LAK + Landauer transport gives the bcc W(110)/TaN(111)/bcc W(110) junction with 11 atomic layers of Ta-terminated rock-salt TaN (bottom-to-top order, 6:5:6 commensurate interface supercell (surface cells per layer), max. strain 1.3%, layer-to-layer twist of close-packed rows 19°, then 19°) (remark: the same calculation in r2SCAN missed its lab check on sharp joins of pure metals; an idealized interface) a specific resistance of 3.84 fΩ m², a mean electron reflection probability of 73.5 % and a Landauer conductance per area of 0.1912 ×10¹⁵ S/m².
PBEsol + spin-orbit coupling + Landauer transport predicts that the C11b WSi2(110) / about 10 Å of melt-quenched TaN / C11b WSi2(110) junction (small samples, N = 3, lowest-energy one taken, film stack named from the bottom layer upward, close-packed directions parallel) (remark: the same calculation in r2SCAN missed its lab check on sharp joins of pure metals; a learned potential made the glass; sensitive to the cell, as the crystal has few channels) has a specific resistance of 17.1 fΩ m², a mean electron reflection probability of 69.2 % and a Landauer conductance per area of 0.04054 ×10¹⁵ S/m².
PBEsol + Landauer transport gives the Ru-enriched APB on (1 1 1) with fault vector 1/2[1 -1 1] in CsCl-type RuAl (remark: the same calculation in r2SCAN missed its lab check on pure metals' clean boundaries) a specific resistance of 3.19 fΩ m², a mean electron reflection probability of 81.5 % and a Landauer conductance per area of 0.2554 ×10¹⁵ S/m².
PBEsol + Landauer transport gives the (31-42) twin boundary in WC-type MoP (remark: the same calculation in r2SCAN missed its lab check on pure metals' clean boundaries) a specific resistance of 2.02 fΩ m², a mean electron reflection probability of 57.2 % and a Landauer conductance per area of 0.2831 ×10¹⁵ S/m².
PBEsol + Landauer transport predicts that the MnP-type NiSi(010) / 4 atomic planes of hcp Ti(0001) / MnP-type NiSi(010) junction (listed from the bottom up, matched at 1:4:1 surface cells, strained by up to 3.4%, each crystal's close-packed rows turned from the last one's by 13° then 13°) (remark: the same calculation in r2SCAN missed its lab check on sharp joins of pure metals; an idealized interface; a layer is distorted or partly rebuilt; its magnetic state is unsure) has a specific resistance of 3.32 fΩ m², a mean electron reflection probability of 66.3 % and a Landauer conductance per area of 0.1997 ×10¹⁵ S/m².
LAK + Landauer transport gives the bcc–hcp heterophase boundary joining Ta(110) to Ru(0001) (lowest in energy among 3 small supercells, in bottom-up order, commensurate at 9:11 surface cells, at most 0.1% strain, 5° relative rotation of close-packed rows, roughly 50% of atoms randomly interchanged between the two interfacial monolayers) (remark: the same calculation in r2SCAN missed its lab check on sharp joins of pure metals; the mixing is imposed, and needn't be stable; may not be converged) a specific resistance of 1.06 fΩ m², a mean electron reflection probability (incident from the lower Ta) of 63.1 %, a mean electron reflection probability (incident from the upper Ru) of 64.5 % and a Landauer conductance per area of 0.6010 ×10¹⁵ S/m².
LAK + Landauer transport predicts that the Al-terminated θ-CuAl2(110) / C54 TiSi2(001) junction (listed from the bottom up, strained by up to 1.4%, each crystal's close-packed rows turned from the last one's by 1°, with a the shortest axis and c the longest) (remark: the same calculation in r2SCAN missed its lab check on sharp joins of pure metals; an idealized interface; may not be converged; a lower structure may exist) has a specific resistance of 3.94 fΩ m², a mean electron reflection probability (incident from the lower CuAl2) of 79.2 %, a mean electron reflection probability (incident from the upper TiSi2) of 65.4 % and a Landauer conductance per area of 0.1837 ×10¹⁵ S/m².
LAK + Landauer transport predicts that the Ir/Ir via interface, fcc (111) on both sides, with 12.1 Si atoms/nm² at the interface (layers listed bottom-up, with close-packed rows aligned and the two leads in twin orientation) (remark: the same calculation in r2SCAN missed its lab check on sharp joins of pure metals; an idealized interface) has a specific resistance of 1.05 fΩ m², a mean electron reflection probability of 66.1 % and a Landauer conductance per area of 0.6305 ×10¹⁵ S/m².
LAK + Landauer transport predicts that the Σ11 (332)[1-10] symmetric tilt grain boundary in fcc Au (remark: the same calculation in r2SCAN missed its lab check) has a specific resistance of 0.227 fΩ m², a mean electron reflection probability of 16.4 % and a Landauer conductance per area of 0.7202 ×10¹⁵ S/m².
r2SCAN + Landauer transport gives the Σ85 (11 7 0)[001] symmetric tilt grain boundary in bcc Mo (remark: this method missed its lab check) a specific resistance of 0.790 fΩ m², a mean electron reflection probability of 48.5 % and a Landauer conductance per area of 0.6142 ×10¹⁵ S/m².
r2SCAN + Landauer transport predicts that the Si-terminated fluorite CoSi2(111) homojunction at an interfacial N coverage of 3.3 atoms nm⁻² (stacking from bottom to top, close-packed rows parallel, leads aligned) (remark: this method missed its lab check on sharp joins of pure metals; an idealized interface; may not be converged; a lower structure may exist) has a specific resistance of 1.40 fΩ m², a mean electron reflection probability of 53.8 % and a Landauer conductance per area of 0.3828 ×10¹⁵ S/m².
PBEsol + Landauer transport predicts that the CsCl-type NiAl(110) / C54 TiSi2(001) junction (lowermost crystal listed first, lattice-matched at 8:5 surface cells with up to 1.9% strain, close-packed rows rotated in plane by 24° from the preceding crystal's, axes a, b, c in order of increasing length) (remark: the same calculation in r2SCAN missed its lab check on sharp joins of pure metals; an idealized interface) has a specific resistance of 2.68 fΩ m², a mean electron reflection probability (incident from the lower NiAl) of 75.9 %, a mean electron reflection probability (incident from the upper TiSi2) of 55.2 % and a Landauer conductance per area of 0.2444 ×10¹⁵ S/m².
LAK + Landauer transport predicts that the Σ25 (430)[001] symmetric tilt grain boundary in bcc W (remark: the same calculation in r2SCAN missed its lab check) has a specific resistance of 1.35 fΩ m², a mean electron reflection probability of 49.1 % and a Landauer conductance per area of 0.3638 ×10¹⁵ S/m².
PBEsol + Landauer transport predicts that the contact between (111)-oriented fcc Rh and (110)-oriented CsCl-type NiAl (bottom-up, matched 13:7 in-plane cells, ≤ 0.8% lattice strain, aligned close-packed directions) (remark: the same calculation in r2SCAN missed its lab check on sharp joins of pure metals; an idealized interface) has a specific resistance of 0.646 fΩ m², a mean electron reflection probability (incident from the lower Rh) of 66.5 %, a mean electron reflection probability (incident from the upper NiAl) of 28.8 % and a Landauer conductance per area of 0.7371 ×10¹⁵ S/m².
r2SCAN + Landauer transport gives the Σ11 (332)[1-10] symmetric tilt grain boundary in L12 Al3Sc (remark: this method missed its lab check on pure metals' clean boundaries; a lower structure may exist; may depend on the cell's size) a specific resistance of 1.52 fΩ m², a mean electron reflection probability of 45.6 % and a Landauer conductance per area of 0.3001 ×10¹⁵ S/m².
PBEsol + Landauer transport gives the Σ73 (830)[001] symmetric tilt grain boundary in fcc Al (remark: the same calculation in r2SCAN missed its lab check) a specific resistance of 0.324 fΩ m², a mean electron reflection probability of 32.9 % and a Landauer conductance per area of 1.015 ×10¹⁵ S/m².
PBEsol + Landauer transport predicts that the Σ11 (77-1)/(-5-57)[1-10] asymmetric tilt grain boundary in rock-salt TiN (remark: the same calculation in r2SCAN missed its lab check on pure metals' clean boundaries) has a specific resistance of 1.23 fΩ m², a mean electron reflection probability (incident from the (77-1) grain) of 60.6 %, a mean electron reflection probability (incident from the (-5-57) grain) of 62.0 % and a Landauer conductance per area of 0.4977 ×10¹⁵ S/m².
LAK + Landauer transport gives the bcc Mo(110) / 1 atomic plane of bcc Ta(110) / bcc Mo(110) junction (ordered bottom → top, strained ≤3.1%, close-packed directions in parallel) (remark: the same calculation in r2SCAN missed its lab check on sharp joins of pure metals; an idealized interface) a specific resistance of 0.501 fΩ m², a mean electron reflection probability of 35.2 % and a Landauer conductance per area of 0.7012 ×10¹⁵ S/m².
r2SCAN + Landauer transport gives the (-1 5 -4)/(-1 2 -1) asymmetric tilt grain boundary with a 19.1° misorientation about [111] in fcc Cu (remark: this method missed its lab check; a lower structure may exist; may depend on the cell's size; may not be converged) a specific resistance of 0.147 fΩ m², a mean electron reflection probability (incident from the (-1 5 -4) grain) of 15.7 %, a mean electron reflection probability (incident from the (-1 2 -1) grain) of 13.2 % and a Landauer conductance per area of 0.9808 ×10¹⁵ S/m².
PBEsol + Landauer transport predicts that the (001) interface with fcc Cu below and fcc Ir above (listed from the bottom up, coherent, strained by up to 3.8%, close-packed rows parallel) (remark: the same calculation in r2SCAN missed its lab check; an idealized interface) has a specific resistance of 0.638 fΩ m², a mean electron reflection probability (incident from the lower Cu) of 30.9 %, a mean electron reflection probability (incident from the upper Ir) of 65.8 % and a Landauer conductance per area of 0.7569 ×10¹⁵ S/m².
LAK + Landauer transport predicts that the junction with 4 atomic layers of NaCl-type TaC(001) sandwiched between bcc Mo(110) electrodes (bottom-to-top order, 7:5:7 commensurate interface supercell (surface cells per layer), max. strain 0.8%, layer-to-layer twist of close-packed rows 9°, then 9°) (remark: the same calculation in r2SCAN missed its lab check on sharp joins of pure metals; an idealized interface) has a specific resistance of 2.82 fΩ m², a mean electron reflection probability of 75.7 % and a Landauer conductance per area of 0.2688 ×10¹⁵ S/m².
PBEsol + Landauer transport gives the bcc Mo(110) / 3 atomic planes of Ta-terminated rock-salt TaN(111) / fcc Cu(111) junction (bottom-to-top order, 10:9:12 commensurate interface supercell (surface cells per layer), max. strain 3.8%, layer-to-layer twist of close-packed rows 0°, then 29°) (remark: the same calculation in r2SCAN missed its lab check on sharp joins of pure metals; an idealized interface) a specific resistance of 2.03 fΩ m², a mean electron reflection probability (incident from the lower Mo) of 71.2 %, a mean electron reflection probability (incident from the upper Cu) of 68.9 % and a Landauer conductance per area of 0.3451 ×10¹⁵ S/m².
r2SCAN + Landauer transport predicts that the C49 ZrSi2(001)/C49 ZrSi2(001) interface with 7.3 × 10¹⁴ Cl atoms/cm² (bottom layer named first, in-plane close-packed directions parallel) (remark: this method missed its lab check on sharp joins of pure metals; an idealized interface; may not be converged; a lower structure may exist) has a specific resistance of 15.8 fΩ m², a mean electron reflection probability of 85.4 % and a Landauer conductance per area of 0.05413 ×10¹⁵ S/m².
r2SCAN + Landauer transport gives the (43-72) boundary between twin-related grains of close-packed hexagonal Ru (remark: this method missed its lab check) a specific resistance of 0.602 fΩ m², a mean electron reflection probability of 47.7 % and a Landauer conductance per area of 0.7924 ×10¹⁵ S/m².
PBEsol + Landauer transport predicts that the Al-terminated θ-CuAl2(110)/C/Al2-terminated θ-CuAl2(110) junction with 11.5 C atoms/nm² (bottom layer named first, in-plane close-packed directions parallel) (remark: the same calculation in r2SCAN missed its lab check on sharp joins of pure metals; an idealized interface; may not be converged; a lower structure may exist) has a specific resistance of 2.50 fΩ m², a mean electron reflection probability of 69.8 % and a Landauer conductance per area of 0.2787 ×10¹⁵ S/m².
PBEsol + Landauer transport predicts that the C54 TiSi2(001) homojunction with 6.8 Cl at./nm² at the interface (named from the bottom of the stack upward, close-packed rows mutually parallel, a and c taken as the shortest and longest axes) (remark: the same calculation in r2SCAN missed its lab check on sharp joins of pure metals; an idealized interface; a lower structure may exist) has a specific resistance of 11.3 fΩ m², a mean electron reflection probability of 85.8 % and a Landauer conductance per area of 0.07619 ×10¹⁵ S/m².
r2SCAN + Landauer transport predicts that the bcc W(110) / about 7 Å of melt-quenched WO2 / bcc W(110) junction (mean of 3 small samples, listed from the bottom up, close-packed rows parallel) (remark: this method missed its lab check on sharp joins of pure metals; a learned potential made the glass; the film has reacted with the leads) has a specific resistance of 18.4 fΩ m².
LAK + Landauer transport gives the CsCl-type RuAl(110) / about 5 Å of melt-quenched TiN / CsCl-type RuAl(110) junction (small samples, N = 3, lowest-energy one taken, film stack named from the bottom layer upward, close-packed directions parallel) (remark: the same calculation in r2SCAN missed its lab check on sharp joins of pure metals; a learned potential made the glass; the film has reacted with the leads) a specific resistance of 5.80 fΩ m², a mean electron reflection probability of 88.7 % and a Landauer conductance per area of 0.1529 ×10¹⁵ S/m².
PBEsol + spin-orbit coupling + Landauer transport predicts that the bcc W(110)/TiN(111)/bcc W(110) junction with 11 atomic layers of N-terminated rock-salt TiN (lowest layer listed first, matched at 10:9:10 surface cells, strain within 1.3%, close-packed rows parallel) (remark: the same calculation in r2SCAN missed its lab check on sharp joins of pure metals; an idealized interface) has a specific resistance of 2.83 fΩ m², a mean electron reflection probability of 67.9 % and a Landauer conductance per area of 0.2404 ×10¹⁵ S/m².
PBEsol + Landauer transport predicts that the C54 TiSi2(001) / 7 atomic planes of Ti-terminated rock-salt TiN(111) / C54 TiSi2(001) junction (bottom to top, 3:7:3 surface-cell matching, strain up to 3%, close-packed rows rotated by 18° then 18° from one crystal to the next, a < b < c) (remark: the same calculation in r2SCAN missed its lab check on sharp joins of pure metals; an idealized interface) has a specific resistance of 3.21 fΩ m², a mean electron reflection probability of 63.6 % and a Landauer conductance per area of 0.1977 ×10¹⁵ S/m².
PBEsol + Landauer transport predicts that the Σ75 (7-51)[11-2] symmetric tilt grain boundary in fcc Rh (remark: the same calculation in r2SCAN missed its lab check) has a specific resistance of 0.300 fΩ m², a mean electron reflection probability of 41.0 % and a Landauer conductance per area of 1.367 ×10¹⁵ S/m².
r2SCAN + Landauer transport predicts that the (104)[010] symmetric tilt grain boundary in C11b MoSi2 (remark: this method missed its lab check on pure metals' clean boundaries; sensitive to the cell, as the crystal has few channels; may not be converged) has a specific resistance of 13.8 fΩ m², a mean electron reflection probability of 65.4 % and a Landauer conductance per area of 0.04745 ×10¹⁵ S/m².